First-principles data

polar o-phase (Pca21) HfO2 (001) film with 6 layers of metal ions and vacuum on both sides, bulk polarization along c, both surfaces with 4 H2O adsorbed apiece per 26 Å² cell, surface polarity assigned as cleaved by r²SCAN+rVV10 (remark: not checked against measurements; the film left that phase as it relaxed, and what it became depends on the search) → cation layer 1–2 spacing (numbering from the +P face) 2.771 Å, cation layer 2–3 spacing (numbering from the +P face) 2.328 Å, cation layer 3–4 spacing (numbering from the +P face) 2.808 Å, cation layer 4–5 spacing (numbering from the +P face) 2.328 Å, cation layer 5–6 spacing (numbering from the +P face) 2.768 Å